DFT results

HSE06 on r2SCAN geometries predicts that a Ga atom (bonded to 4 O; 3.19 Å from the defect) at interstitial H (charge -1; as H on metal; nearest metals In at 1.8 Å, Zn at 2.0 Å, In at 2.6 Å, Ga at 3.0 Å and Ga at 3.2 Å) in a-InGaZnO (In:Ga:Zn = 4:1:1) (remark: such values missed their lab check; a learned potential made the glass; usually not the lowest form at this charge) has a quadrupole coupling C_Q of ⁷¹Ga of 11.7 MHz.
LAK on r2SCAN geometries predicts that a Ga atom (bonded to 4 O at 1.80 to 2.00 Å) in indium gallium oxide (amorphous, 1 In per 2 Ga) (undefected host, quenched structure no. 8) (remark: such values missed their lab check; a learned potential made the glass) has a quadrupole coupling C_Q of ⁷¹Ga of 22.2 MHz.
LAK on r2SCAN geometries predicts that a Ga atom (bonded to 5 O at 1.89 to 1.96 Å) in amorphous form of Ga2O3 (undefected host, quenched structure no. 8) (remark: such values missed their lab check; a learned potential made the glass) has a quadrupole coupling C_Q of ⁷¹Ga of -17.6 MHz.
HSE06 on r2SCAN geometries predicts that a Ga atom (neighbours O at 1.79, 1.83 and 1.83 Å; H at 1.76 Å; nearest metal Ga at 3.16 Å; 1.76 Å from the defect) at an O vacancy holding one H (charge +1; as H on metal; the missing O was bonded to 3 Ga; nearest metals Ga at 1.8 Å, Ga at 2.0 Å, Ga at 2.5 Å, Ga at 3.4 Å and In at 3.6 Å) in a-InGaZnO (In:Ga:Zn = 1:4:1) (remark: such values missed their lab check; a learned potential made the glass) has a quadrupole coupling C_Q of ⁷¹Ga of 24.0 MHz and a field-gradient asymmetry η of 0.40.
HSE06 on r2SCAN geometries predicts that a Ga atom (bonded to 5 O; to 4 O without the defect; 3.98 Å from the defect) at an O vacancy (charge +2; the missing O was bonded to 1 In and 2 Ga; nearest metals Ga at 1.7 Å, Ga at 1.8 Å, In at 2.1 Å, Ga at 2.9 Å and Ga at 3.2 Å) in amorphous In-Ga oxide (In:Ga = 1:1) (remark: such values missed their lab check; a learned potential made the glass; includes a lasting rearrangement of the glass; the sign means little, as η is near 1) has a quadrupole coupling C_Q of ⁷¹Ga of 12.3 MHz.
r2SCAN with semicore states gives a Ga atom (bonded to 5 O at 1.86 to 2.02 Å) (the 2nd highest in coupling of 3 such) in indium gallium oxide (amorphous, 1 In per 5 Ga) (undefected host, quenched structure no. 7) (remark: such values missed their lab check; a learned potential made the glass) a quadrupole coupling C_Q of ⁷¹Ga of 12.0 MHz.
HSE06 on r2SCAN geometries predicts that a Ga atom (bonded to 5 O; 3.70 Å from the defect) at an O vacancy with one H 3.9 Å away (charge +1; as H on metal; the missing O was bonded to 1 In and 3 Zn; the metals nearest to the vacant site are Zn at 2.0 Å, Zn at 2.1 Å, Zn at 2.4 Å, In at 2.5 Å and In at 3.0 Å) in a-InGaZnO (In:Ga:Zn = 3:1:1) (remark: such values missed their lab check; a learned potential made the glass) has a quadrupole coupling C_Q of ⁷¹Ga of 15.5 MHz.
LAK on r2SCAN geometries gives a Ga atom (bonded to 4 O; 2.93 Å from the defect) at an O vacancy holding one H (charge +1; as H on metal; the missing O was bonded to 1 Ga and 3 Zn; nearest metals Zn at 1.8 Å, Zn at 1.8 Å, Zn at 2.7 Å, Zn at 2.9 Å and Ga at 2.9 Å) in amorphous In-Ga-Zn oxide (In:Ga:Zn = 1:3:6) (remark: such values missed their lab check; a learned potential made the glass; includes a lasting rearrangement of the glass) a quadrupole coupling C_Q of ⁷¹Ga of -16.0 MHz.